formula, symmetry, case, theory, result
monoclinic AgBiO2, P21/m, -, vdW-DF3-opt2, net moment 0.00 μB/atom
La2Si3O9, P63/m, -, "r2SCAN0, of the electrons alone, at long wavelengths", birefringence 0.012; refractive index 1.662
tetragonal Ba5Sb2O2, P4/mmm, (1 0 2) slab, r2SCAN+rVV10, ionization energy 1.95 eV
orthorhombic Ca2CuO3, Immm, -, "HSE06, on the structure from r2SCAN+U, of the electrons alone, at long wavelengths", birefringence 0.296; refractive index 2.038